We ran r2SCAN+rVV10 on a parallel-plate capacitor of wurtzite-type Al0.67Sc0.33N(0001) with both Mo(110) plates grounded (8 cation planes thick, ordered alloy with zigzag chains of the rarer cation, bcc Mo strained to fit the film, abrupt single-domain model, with 1/3 N removed and 1/3 O added for each outermost cation at its top interface, polarized toward the top interface) (remark: not checked against measurements) and found that its out-of-plane electric field in the film (negative if it opposes the polarization) is -0.9 MV/cm.
We ran RPBE on r2SCAN+rVV10 geometries on a shorted metal-ferroelectric-metal structure of Pca2_1 Hf0.5Zr0.5O2(001) with Mo(110) as top and bottom electrodes (8 cation planes thick, ordered alloy, bcc Mo strained to the oxide's in-plane lattice, abrupt single-domain model, P relative to fluorite (cubic), top Mo electrode with its interface plane replaced by Ru, P toward the top interface) (remark: not checked against measurements; an electrode reconstructed) and found that its out-of-plane electric field in the film (negative if it opposes the polarization) is 4.8 MV/cm.
When (0001)-oriented wurtzite-type Al0.67Sc0.33N between Ru(0001) electrodes at zero bias (8 cation planes thick, ordered alloy with zigzag chains of the rarer cation, hcp Ru strained to fit the film, abrupt single-domain model, with 1/3 N removed for each outermost cation at its top interface, polarized toward the top interface) is calculated with r2SCAN+rVV10 (remark: not checked against measurements), the out-of-plane electric field in the film (negative if it opposes the polarization) is -3.0 MV/cm.
When a shorted capacitor of wurtzite Al0.67Sc0.33N (0001) between VN(001) electrodes (8 cation planes thick, ordered alloy with zigzag chains of the rarer cation, rock-salt VN strained to fit the film, abrupt single-domain model) is calculated with RPBE on r2SCAN+rVV10 geometries (remark: not checked against measurements; sensitive to spin), the out-of-plane electric field in the film (negative if it opposes the polarization) is -4.1 MV/cm.
We ran TASK on r2SCAN+rVV10 geometries on a shorted metal-ferroelectric-metal structure of Pca2_1 ZrO2(111) with Ru(0001) as top and bottom electrodes (6 cation planes thick, hcp Ru strained to fit the film, abrupt single-domain model, polarization counted from cubic fluorite, with 1 O added for each outermost cation at its top interface, polarized toward the top interface) (remark: not checked against measurements) and found that its out-of-plane electric field in the film (negative if it opposes the polarization) is 4.2 MV/cm.
When a shorted capacitor of polar (Pca21) HfO2 (001) between Ti-ended TiN(111) electrodes (8 cation planes thick, rock-salt TiN strained to fit the film, abrupt single-domain model, polarization counted from cubic fluorite, with 1/2 O removed and 1/2 N added for each outermost cation at its top interface, polarized toward the top interface) is calculated with LDA on r2SCAN+rVV10 geometries (remark: not checked against measurements; a band edge is near the Fermi level in r2SCAN+rVV10, so carriers may spill into the film), the out-of-plane electric field in the film (negative if it opposes the polarization) is -3.2 MV/cm.
When a parallel-plate capacitor of wurtzite-type Al0.67Sc0.33N(0001) with both Pt(111) plates grounded (8-cation-plane film, zigzag-chain ordered alloy, fcc Pt electrodes strained in-plane to match the film, sharp interfaces, single domain, W monolayer in place of the interfacial Pt plane of the top electrode, P directed away from the top interface) is calculated with RPBE on r2SCAN+rVV10 geometries (remark: not checked against measurements), the out-of-plane electric field in the film (negative if it opposes the polarization) is 8.4 MV/cm.
We ran PBEsol on r2SCAN+rVV10 geometries on a parallel-plate capacitor of wurtzite-type Al0.86B0.14N(0001) with both Cu(111) plates grounded (thickness 8 cation planes, cation-ordered alloy (zigzag chains of the less abundant cation), fcc-Cu strained in plane to the ferroelectric, atomically sharp interfaces, monodomain) (remark: not checked against measurements; the electrode is strained by up to 6.1%) and found that its out-of-plane electric field in the film (negative if it opposes the polarization) is -3.3 MV/cm.
We ran r2SCAN+rVV10 on a parallel-plate capacitor of wurtzite-type Al0.86B0.14N(0001) with both Pt(111) plates grounded (thickness 8 cation planes, cation-ordered alloy (zigzag chains of the less abundant cation), fcc-Pt strained in plane to the ferroelectric, atomically sharp interfaces, monodomain) (remark: not checked against measurements; an electrode reconstructed) and found that its out-of-plane electric field in the film (negative if it opposes the polarization) is -0.3 MV/cm.
When a shorted capacitor of polar (Pca21) ZrO2 (001) between Ti-ended TiN(111) electrodes (8 cation planes thick, rock-salt TiN strained to fit the film, abrupt single-domain model, polarization counted from cubic fluorite, with 1/2 O removed and 1/2 F added for each outermost cation at its top interface, polarized toward the top interface) is calculated with r2SCAN+rVV10 (remark: not checked against measurements), the out-of-plane electric field in the film (negative if it opposes the polarization) is -1.1 MV/cm.
When a shorted capacitor of polar (Pca21) HfO2 (001) between N-ended WN(0001) electrodes (8 cation planes thick, NiAs-type WN strained to fit the film, abrupt single-domain model, polarization counted from cubic fluorite) is calculated with LDA on r2SCAN+rVV10 geometries (remark: not checked against measurements; the electrode is strained by up to 6.7%; an electrode reconstructed), the out-of-plane electric field in the film (negative if it opposes the polarization) is 17.2 MV/cm.
When a shorted metal-ferroelectric-metal structure of Pca2_1 Hf0.5Zr0.5O2(001) with W(110) as top and bottom electrodes (8-cation-layer monodomain film, cation-ordered, sharp interfaces, bcc W electrodes strained to the film lattice, 1/2 excess N per terminal cation at the top interface, P referenced to cubic fluorite and directed away from the top electrode) is calculated with TASK on r2SCAN+rVV10 geometries (remark: not checked against measurements), the out-of-plane electric field in the film (negative if it opposes the polarization) is 1.8 MV/cm.
When a shorted capacitor of tetragonal (P4mm) PbZr0.5Ti0.5O3 (001) between Ni(001) electrodes (16 cation planes thick, ending in (Zr,Ti)O2 below and PbO above, ordered alloy, fcc Ni strained to fit the film, single domain, polarized away from the top interface) is calculated with LDA on r2SCAN+rVV10 geometries (remark: not checked against measurements; an interface reacted; carriers spilled into the film in r2SCAN+rVV10, so barriers and fields reflect a pinned band edge, not the interface), the out-of-plane electric field in the film (negative if it opposes the polarization) is -3.7 MV/cm.
We ran RPBE on r2SCAN+rVV10 geometries on a shorted capacitor of polar (Pca21) Hf0.5Zr0.5O2 (001) between Ti-ended TiN(111) electrodes (8 cation planes thick, ordered alloy, rock-salt TiN strained to fit the film, abrupt single-domain model, polarization counted from cubic fluorite, with 1 O removed for each outermost cation at its top interface, polarized away from the top interface) (remark: not checked against measurements; the film became distorted at an interface) and found that its out-of-plane electric field in the film (negative if it opposes the polarization) is -3.6 MV/cm.
When a shorted capacitor of polar (Pca21) Hf0.5Zr0.5O2 (001) between C-ended TaC(111) electrodes (8 cation planes thick, ordered alloy, rock-salt TaC strained to fit the film, single domain, polarization counted from cubic fluorite) is calculated with TASK on r2SCAN+rVV10 geometries (remark: not checked against measurements; an electrode reconstructed; an interface reacted), the out-of-plane electric field in the film (negative if it opposes the polarization) is 3.2 MV/cm.
When a shorted thin-film capacitor of wurtzite-structured Al0.67Sc0.33N(0001) with Ti-terminated TiN(111) as top and bottom electrodes (8 cation planes thick, ordered alloy with zigzag chains of the rarer cation, rock-salt TiN strained to fit the film, single domain, with Si in place of all the outermost cations at its top interface, polarized away from the top interface) is calculated with r2SCAN+rVV10 (remark: not checked against measurements; the electrode is strained by up to 5.6%; an interface reacted; carriers spilled into the film in r2SCAN+rVV10, so barriers and fields reflect a pinned band edge, not the interface), the out-of-plane electric field in the film (negative if it opposes the polarization) is 13.5 MV/cm.